First-principles data

crystal; symmetry; theory; enthalpy of formation [eV/atom]
Sc2S2Se; Immm; PET-MAD-S 1.6 (machine-learned potential); -2.13
AuAgCs6S2; P-6m2; PBEsol; -0.50
CaSc2HfO6; P4/mmm; r2SCAN; -3.07
IrTiGe; P-6m2; HSE06; -0.82